r2SCAN with HSE06 band edges gives the P_i defect in Si-I (remark: a lower state may be missing; a charge may not be stable) a (1+/0) thermodynamic transition level above the valence band edge of 0.70 eV, a (1+/0) thermodynamic transition level below the conduction band edge of 0.44 eV, a (0/1-) thermodynamic transition level above the valence band edge of 0.77 eV and a (0/1-) thermodynamic transition level below the conduction band edge of 0.37 eV.
PBE0-D3(BJ)//ωB97X-D3(BJ) gives the electron-induced heterolytic cleavage SiCl2(NCO) → SiCl(NCO)⁺ + Cl⁻ in the gas phase (remark: not checked against measurements) a thermochemical onset at 0 K of 8.72 eV.
PBE0-D3(BJ) gives the gas-phase reaction SnHCl3 → SnHCl2 + Cl a BDE at 298 K of 360.1 kJ/mol and a ΔrS(298 K, 1 bar) of 144 J/(mol K).
ωB97M-V//ωB97X-D3(BJ) predicts that the gas-phase ion-pair formation e⁻ + NHiPr → iPr⁺ + NH⁻ + e⁻ (parent molecule: isopropylaminyl radical) (remark: not checked against measurements) has a thermochemical onset at 0 K of 10.25 eV.
r2SCAN+rVV10//rev-vdW-DF2 predicts that the elementary step SiH2Cl2* → SiH2Cl* + Cl* over Co/Si-terminated CoSi(100) with 20.5 Co adatoms per nm² (1.17 nm² cell) (remark: the same calculation in rev-vdW-DF2 missed its lab check on clean surfaces' barriers; the energy of spin polarization is rev-vdW-DF2's; an adsorbed state may be short-lived; the saddle is mainly another motion than the bond's breaking; the slab's lower magnetic state isn't used; further bonds break past the saddle) has an E_a,rev (from separately adsorbed products) of 3.02 eV.
PBEsol ΔSCF on r2SCAN+rVV10 geometries predicts that a C atom (bonded to 3 C and Ru; one of 3 alike) of intact adsorbed (2,4-dimethylpentadienyl)(ethylcyclopentadienyl)ruthenium on clean (110) surface of tungsten (coverage 0.88 per nm²) (remark: its lab check passed, but had no case like this; partly dissociated, with a bond stretched by over 18%) has a C 1s binding energy (referenced to the Fermi level, calibrated to one measured line) of 285.09 eV.
ωB97M-V//ωB97X-D3(BJ) predicts that the gas-phase electron-impact dissociative ionization e + WF2Cl4 → WFCl4⁺ + F + 2e (remark: not checked against measurements) has a thermochemical onset at 0 K of 12.59 eV.
RPBE predicts that 2-atom platinum cluster on the (0001) surface of ruthenium (unreacted with the surface) (remark: the same calculation in r2SCAN+rVV10 missed its lab check) has an energy of the heaped or upright form less the flat-lying form of 2.21 eV.
DD-PBE0 on HSE06 geometries predicts that the B_Si–P_Si center in β-Si3N4 (charge -1, spin 1/2, about C1 symmetry, nucleus: Si with 4 N at 1.72 to 1.74 Å, 3.15 Å from the atom with the most spin) (remark: this charge is never the stable one) has a Voronoi atomic spin population ρ of 0.027 electrons.
optB88-vdW//r2SCAN+rVV10 gives MoO2Cl2 adsorbed on a full inhibitor layer of bis(dimethylamino)dimethylsilane (bound by SiMe2(NMe2)2 + H* → SiC4H12N* + C2H7N; 1.8 per nm²) on amorphous Al2O3 surface with an OH density of 7.2 nm⁻² (1.11 nm² cell) (remark: not checked against measurements; includes a rearrangement of the surface; one patch of a glass that a learned potential made; the slab has a lower form) a molecular ΔE_ads (negative for binding) of -1.45 eV.
ωB97M-V//ωB97X-D3(BJ) gives the gas-phase ion-pair formation e⁻ + CH2=CMeCOOMe → CH3OC(O)CCH2⁺ (rearranged) + CH3⁻ + e⁻ (parent molecule: methyl methacrylate) (remark: not checked against measurements) a thermochemical onset at 0 K of 12.34 eV.
PBEsol ΔSCF on r2SCAN+rVV10 geometries gives a Cl atom (in Cl2HOSi; bonded to Si; one of 2 alike) of the adsorbed product of the step O-SiCl3* + H2O → O-SiCl2(OH)* + HCl (earlier: SiCl4 binds at O-H and loses Cl as HCl) on α-cristobalite SiO2(101) with 4.9 single silanols per nm² (coverage 0.61 per nm²) (remark: its lab check passed, but had no case like this; the product may have lower forms) a Cl 2p3/2 BE (vs. E_vac of the adsorbate-free surface, one-point calibration to experiment) of 205.85 eV.
ωB97M-V without VV10//ωB97X-D3(BJ) gives gaseous Ta(OEt)2 (name: diethoxotantalum) (remark: not checked against measurements; a ground state's spin is unsure) an average static electronic dipole polarizability of 18.5 Å3.
LAK on r2SCAN geometries gives an O atom (bonded to 1 In, 1 Ga and 1 Zn at 1.83 to 2.14 Å) in amorphous InGaZnO4 (defect-free, quenched sample 8) (remark: such values missed their lab check; a learned potential made the glass) a ¹⁷O quadrupole coupling constant (C_Q) of 4.40 MHz.
r2SCAN with spin–orbit coupling gives rhombohedral SrNi12B6 (R-3m, rhombohedral) (r2SCAN structure) an average carrier speed at the Fermi level of 3.00 ×10⁵ m/s.
RPBE//r2SCAN+rVV10 gives the removal of one surface atom as HfF4(g) on restructured bare (001) surface of monoclinic HfO2 following uptake of 11.4 HF per nm² (1.05 nm² cell) (remark: not checked against measurements; a rebuilt layer, which a real surface needn't reach; an upper bound) a removal energy of the most easily removed site found, with surface species providing any ligands of 1.11 eV.